{"formula": "NaH3Se2O6", "sg": "P21/c, #14", "case": "geometry optimized with r2SCAN", "xc": "hybrid DFT (HSE06)", "calculated E_g [eV]": 5.81, "experiment": "optical gap 4.95 eV (α, single crystal, 293 K, optical absorption edge)"}
{"formula": "9R-BaRuO3", "sg": "R-3m", "xc": "vdW-DF3-opt2", "calculated E_g [eV]": 0.00}